Ga dangling bond back-bonded to three As atoms near the Al₂O₃/In₀.₅Ga₀.₅As(110) interface, 0.8 Å into the In0.5Ga0.5As from interface 2, the lower (110) face of In0.5Ga0.5As against Al2O3, total charge 0, reaction: Ga-H → bare Ga + H in a nearby bond; HISS + transition-state theory with a kT/h prefactor (remark: one path at one site in one model; the bonds that change differ from those named; the products have a lower arrangement; not checked against measurements); common logarithm of the zero-point-corrected back-reaction rate in s⁻¹ at 125 °C 7.2; common logarithm of the zero-point-corrected back-reaction rate in s⁻¹ at 400 °C 9.8
clean rhodium (111) surface, ordered monolayer of the thiol C11H24OS (R-SH → RS* + ½ H2, R = 11-hydroxyundecyl), surface density 4.6 molecules per nm², 2 in each cell; r²SCAN+rVV10 on rev-vdW-DF2 geometries (remark: this kind of calculation missed its lab check; such changes were mostly too negative); work-function modification Δϕ due to the coating -2.29 eV
non-crystalline In-Zn oxide of metal composition In:Zn = 1:2, O atom (bonded to 3 In and 1 Zn; to 2 In and 1 Zn without the defect; 2.41 Å from the defect) at an O vacancy holding two H (charge +2; as one H on metal and a hydroxyl; the missing O was bonded to 2 In and 1 Zn; nearest metals Zn at 1.9 Å, In at 2.0 Å, In at 2.0 Å, In at 3.2 Å and Zn at 3.9 Å); r²SCAN (remark: such values missed their lab check; a learned potential made the glass); ¹⁷O NMR quadrupolar coupling parameter C_Q -4.13 MHz; ηQ 0.55
In-Ga-Zn oxide (amorphous, 1:1:4 metal atomic ratio), In atom (with a share of the trapped electrons; neighbours O at 2.15, 2.23, 2.29 and 2.31 Å; nearest metal Zn at 2.72 Å; 1.51 Å from the defect) at an O vacancy (charge 0; the missing O was bonded to 2 In and 2 Zn; nearest metals In at 1.5 Å, Zn at 1.8 Å, Zn at 2.2 Å, Ga at 3.0 Å and In at 3.1 Å); r²SCAN ΔSCF (remark: not checked against measurements; a learned potential made the glass); ΔEB(In 3d) with respect to the pristine-film In average -0.61 eV
cubic Y2O3 (Ia-3), Al on Y's site next to Hf on Y's site, charge -1, on the Y site with 6 O at 2.25 to 2.33 Å and the Y site with 6 O at 2.28 Å; r²SCAN; net atomic charge from Bader analysis for one O atom 1.9 Å from the center of the defect -1.38 e; net atomic charge from Bader analysis for one O atom 2.0 Å from the center of the defect -1.41 e; net atomic charge from Bader analysis for one O atom 2.3 Å from the center of the defect -1.60 e; net atomic charge from Bader analysis for one O atom 2.9 Å from the center of the defect -1.45 e; net atomic charge from Bader analysis for one Y atom 3.0 Å from the center of the defect 2.21 e; net atomic charge from Bader analysis for one O atom 3.2 Å from the center of the defect -1.59 e
O₂ on the 0.25 ML fcc-O (2×2) precovered Pt(111) surface, adsorbed as the whole molecule, 0.94 per square nanometre; vdW-DF2; shortest O(adsorbate)-Pt(surface) bond length 2.16 Å
non-polar orthorhombic (Pbcn) HfO2 with N on 3.12% of the anion sites and F on 3.12% of the anion sites, Hf₃₂O₆₀N₂F₂ supercell, zero stress; r²SCAN+rVV10; mean Hf charge state from Bader partitioning, positive for electron loss 2.73 e; mean O charge state from Bader partitioning, positive for electron loss -1.37 e; mean N charge state from Bader partitioning, positive for electron loss -1.73 e; mean F charge state from Bader partitioning, positive for electron loss -0.82 e
W (Im3̄m), adsorbed atomic F on the (110) surface, surface: vicinal (5 4 1̄) (no reconstruction), step-edge direction: [11̄1], terrace width: 11.6 Å, coverage: 1 F per 8.2 Å of step; r²SCAN+rVV10 on rescaled PBEsol geometries (remark: this method missed its lab check); energetic preference for the best step site over the best terrace site (positive for accumulation at steps) 0.99 eV; step energy change Δβ per unit length (F moved from terrace to step) -120 meV/Å; dilute-limit Boltzmann estimate of log10(best step site occupancy/best terrace site occupancy) at 25 °C 16.7; dilute-limit Boltzmann estimate of log10(best step site occupancy/best terrace site occupancy) at 200 °C 10.5; dilute-limit Boltzmann estimate of log10(best step site occupancy/best terrace site occupancy) at 400 °C 7.4
SiH₂I₂ on Si-terminated Mo₃Si(110) with 14.8 F atoms per nm² preadsorbed, A = 1.35 nm²; r²SCAN+rVV10//rev-vdW-DF2 (remark: the same calculation in rev-vdW-DF2 missed its lab check on clean surfaces; the surface itself rearranges; the layer rearranges into a lower form than its reference; an adsorbed state may be short-lived; it may split as it lands; may include a further rebuilding of the surface); adsorbate binding energy (negative = attractive) -0.43 eV
c-Si, Au_Si-Sb_Si associate, charge +1, spin 1/2, about Cs symmetry, nucleus: Sb with 3 Si at 2.53 to 2.54 Å and 1 Au at 2.61 Å, part of the defect, 4.08 Å from the atom with the most spin; PBEsol on HSE06 geometries (remark: the ground state is unsure; the isotropic part lacks core polarization; in a test radical the isotropic part was over 25% off the all-electron value); isotropic HFCC a_iso of antimony-121 -15.9 MHz; ¹²¹Sb dipolar hyperfine coupling T (A∥ = a_iso + 2T) 9.34 MHz
the reaction CH3CH(CH3)OH* → CH3C(CH3)OH* + H* on Ru(0001) precovered with 1.3 PhEt per nm², 1.59 nm² cell, PhEt: ethylbenzene; rev-vdW-DF2; C-H bond length in the transition state (breaking bond) 1.47 Å; abs(ν_imag) at the TS, rigid slab 823 cm⁻¹; q_ads(TS), net Bader charge -0.14 e; zero-point vibrational energy correction to the forward reaction barrier -0.17 eV
bare β-Si3N4(0001), C atom (in C12H9Co2O6; bonded to 2 C and 2 Co) of reacted dicobalt hexacarbonyl tert-butylacetylene (split into C12H9Co2O6 (on N and Si) and H (on N)), coverage 0.67 per nm²; r²SCAN ΔSCF on r²SCAN+rVV10 geometries (remark: not checked against measurements; the surface is metastable, as it has a lower form; other products may be lower); core-level C 1s binding-energy shift (relative to C bonded to 2 C and 2 Co in gaseous CCTBA) -0.86 eV; initial-state part of the C 1s shift (relative to C bonded to 2 C and 2 Co in gaseous CCTBA) 0.32 eV; final-state (screening) part of the C 1s shift (relative to C bonded to 2 C and 2 Co in gaseous CCTBA) -1.18 eV
InSb (F-43m), in shear on (111) along [11-2], other stresses relaxed; r²SCAN; Cauchy shear stress at 1.4% shear strain 0.24 GPa; Cauchy shear stress at 3.5% shear strain 0.60 GPa; Cauchy shear stress at 7% shear strain 1.12 GPa; Cauchy shear stress at 10.5% shear strain 1.57 GPa; Cauchy shear stress at 14% shear strain 1.94 GPa; Cauchy shear stress at 17.5% shear strain 2.25 GPa
aqueous half-reaction [Ru(NH3)3(H2O)4]⁴⁺ + e⁻ ⇌ [Ru(NH3)3(H2O)3]³⁺ + H2O; PBE0-D3(BJ)/SMD//B3LYP-D4 with 12 explicit outer waters (remark: the method's mean absolute error on like measurements is 0.19 V); E°_red (vs. SHE) 2.32 V
GeO₂(110) (rutile, P4_2/mnm, clean surface), etch step Br2(g) → Br (on 1 Ge) + Br (on 1 O) (Br2 breaking its Br-Br bond), in-plane cell area of 1.07 nm²; transition-state theory on HSE06-D3(BJ)//r²SCAN+rVV10 (remark: not checked against measurements; may be too low, as electrons may enter the slab's coarsely sampled conduction band; sensitive to the slab's thickness); common logarithm of the rate in s⁻¹ per empty site for crossing the barrier from the gas at 1 Torr and 250 °C -3.6; common logarithm of the rate in s⁻¹ per empty site for crossing the barrier from the gas at 1 Torr and 600 °C -1.4; log₁₀ of the surface reaction rate constant k (s⁻¹) from the adsorbed state at 25 °C -8.6; log₁₀ of the surface reaction rate constant k (s⁻¹) from the adsorbed state at 250 °C 0.2; log₁₀ of the surface reaction rate constant k (s⁻¹) from the adsorbed state at 600 °C 5.0
In-Ga-Zn oxide (amorphous, 3:1:1 metal atomic ratio), O atom (bonded to 2 In and 1 Zn; 2.78 Å from the defect) at an O vacancy holding two H (charge 0; as two H on metals; the missing O was bonded to 1 In and 2 Ga; nearest metals Ga at 2.0 Å, Ga at 2.2 Å, In at 2.7 Å, In at 3.4 Å and In at 3.6 Å); r²SCAN (remark: such values missed their lab check; a learned potential made the glass); ¹⁷O NMR quadrupolar coupling parameter C_Q 5.65 MHz; ηQ 0.09
α-Al₂O₃(0001) hydroxylated to 15.3 bridge-bonded OH per nm², ordered monolayer of the silanetriol C6H3F5O3Si (O-H* + R-Si(OH)3 → O-Si(OH)2R* + H2O, R = pentafluorophenyl), surface density 2.56 molecules per nm², 1 in each cell; optB88-vdW on rev-vdW-DF2 geometries (remark: this kind of calculation missed its lab check; such changes were mostly too negative; the silanes aren't cross-linked); ΔΦ (vacuum level shift, no band bending) 2.13 eV
hydroxylated (1̄11) surface of monoclinic HfO₂ with 2.3 terminal and 2.3 bridging OH groups per nm², surface O atom (bonded to 3 Hf, and to Ta of the adsorbate; 1.3 Å below the adsorbate-free surface's top heavy atom) beside the adsorbed product of the step O-H* + Ta(NtBu)(NEt2)3 → O-Ta(NtBu)(NEt2)2* + HNEt2, surface coverage 0.76 nm⁻²; PBEsol ΔSCF on r²SCAN+rVV10 geometries (remark: its lab check passed, but had no case like this; the product may have lower forms); O 1s binding energy (referenced to the vacuum level of the adsorbate-free surface, calibrated to one measured line) 535.31 eV; O 1s binding energy shift relative to the substrate peak -0.03 eV
reaction Al(hfac)I2* → AlI2* + hfac* on Al/Cu-terminated η2-CuAl(001) (axes b < c < a), hfac: hexafluoroacetylacetonate; harmonic transition-state theory on r²SCAN+rVV10//rev-vdW-DF2 (remark: the same calculation in rev-vdW-DF2 missed its lab check on barriers; DFT didn't follow the whole path); log10(kf/s⁻¹) at 200 °C 4.2; log10(kf/s⁻¹) at 300 °C 5.8; log10(kf/s⁻¹) at 400 °C 7.0; log10(k_rev/s⁻¹) at 300 °C, per site at unit coverages 8.1; log10 γ at 300 °C, γ = reaction probability per gas-surface collision 0.0
a-ZnSnO₃, reaction Sn-O + HF → Sn-F + H-O of one molecule with one Sn-O bond, transition state at one 2.05 Å bond chosen for its low TS energy, attacked Sn coordinated by 6 O, leaving O by 3 Sn at 109° and 144° to that bond; r²SCAN+rVV10 (remark: a learned potential made the glass; the attacked bond doesn't fully break); r(Sn_attacked–O_leaving) 2.16 Å; d(Sn–F) between the attacked atom and the F from the molecule 2.74 Å; separation of the migrating hydrogen from the molecule-derived fluorine 1.27 Å; distance between the leaving-group oxygen and the transferring hydrogen 1.12 Å
zinc-blende GaAs (F4̄3m), As_Ga-O_As associate, charge 0, spin 1/2, about C3v symmetry, nucleus: As with 4 Ga at 2.45 to 2.48 Å, 8.31 Å from the atom with the most spin, mean of 6 alike; PBEsol on HSE06 geometries (remark: this charge is never the stable one; the cell is far too small for this state; the isotropic part lacks core polarization; in a test radical the isotropic part was over 25% off the all-electron value); A_iso(⁷⁵As) 59.0 MHz; axial hyperfine interaction parameter b for ⁷⁵As (where A∥ = a + 2b) 2.30 MHz
In-Ga-Zn oxide (amorphous, 3:1:2 metal atomic ratio), In atom (bonded to 5 O; to 6 O without the defect; 2.65 Å from the defect) at interstitial H (charge +1; as a hydroxyl; nearest metals Ga at 2.3 Å, In at 2.7 Å, In at 2.7 Å, In at 2.9 Å and In at 2.9 Å); LAK on r²SCAN geometries (remark: such values missed their lab check, which had only other elements; a learned potential made the glass; includes a lasting rearrangement of the glass); indium-115 quadrupolar coupling C_Q 287 MHz
RuO₂ (P4₂/mnm), P trapped at a vacancy of Ru, P in 6-fold O coordination; r²SCAN (remark: run without spin, though r2SCAN would give the crystal moments); energy quantum of the softest of the three localised phosphorus vibrations with the host held fixed 51 meV; energy quantum of the second-highest of the three localised phosphorus vibrations with the host held fixed 52 meV; highest vibrational mode energy ħω of P (host atoms fixed) 55 meV
bare RuAl(110) surface, ordered monolayer of the phosphonic acid C6H6F9O3P (R-PO(OH)2 → RPO3H* + ½ H2, R = 1H,1H,2H,2H-perfluorohexyl), surface density 2.66 molecules per nm², 1 in each cell; r²SCAN+rVV10 on rev-vdW-DF2 geometries (remark: this kind of calculation missed its lab check; r2SCAN+rVV10's magnetism here may be an artefact; such changes were mostly too negative); work-function modification Δϕ due to the coating -0.11 eV